DFT results

CaScF5 in Immm; r2SCAN; formation energy: -4.20 eV/atom